amorphous InGaZnO4, O atom (bonded to 3 In and 1 Ga; 3.38 Å from the defect) at an O vacancy holding one H (charge -1; as H on metal; the missing O was bonded to 2 Ga and 1 Zn; nearest metals In at 2.0 Å, In at 2.1 Å, In at 2.4 Å, Ga at 2.8 Å and Ga at 3.5 Å)
functional: DFT-r2SCAN
remark: such values missed their lab check; a learned potential made the glass; it may ionize in a larger cell; metals trap two of the electrons, and in HSE06 such forms are almost never as stable as charge +1
nuclear quadrupole coupling constant C_Q of ¹⁷O: -2.39 MHz
electric field gradient asymmetry parameter: 0.83